Simulation summary

yttrium platinum boride YPt2B (space group P6222, no. 180), (11-23) surface
functional: r2SCAN meta-GGA
specific surface energy: 1.94 J/m2

titanium tantalum oxide Ti4TaO2 (space group P63/mmc, no. 194), (0001) surface, same orientation, cut at a different position
functional: r2SCAN meta-GGA
specific surface energy: 2.24 J/m2

LaZr2N4 (space group Pnma), (410) surface
functional: r2SCAN meta-GGA
specific surface energy: 0.97 J/m2

Re-Pd compound Re5Pd2 (space group R-3m, no. 166), (0001) surface
functional: r2SCAN meta-GGA
specific surface energy: 1.49 J/m2

yttrium zinc phosphide YZn3P3 (space group P63/mmc, no. 194), (10-10) surface
functional: r2SCAN meta-GGA
specific surface energy: 0.66 J/m2

Sn2SbAs (space group R-3m), (01-18) surface
functional: r2SCAN+rVV10
specific surface energy: 0.49 J/m2

CaSrSiO4(100) surface (space group P21/c, no. 14)
functional: r2SCAN meta-GGA
specific surface energy: 0.91 J/m2

RhSiP(100) surface (space group Pmn21, no. 31)
functional: r2SCAN meta-GGA
specific surface energy: 1.51 J/m2

GeMoO4(310) surface (space group Cmmm, no. 65)
functional: r2SCAN+U
specific surface energy: 1.33 J/m2

ZnP2O6N2H6(01-11) surface (space group P-3, no. 147)
functional: r2SCAN+D4
specific surface energy: 0.37 J/m2

beta′-MoO3(010) surface (space group P21/c, no. 14)
functional: r2SCAN meta-GGA
specific surface energy: 0.29 J/m2

LiSn2O6H3(001) surface (space group Cm, no. 8)
functional: r2SCAN+rVV10
specific surface energy: 0.73 J/m2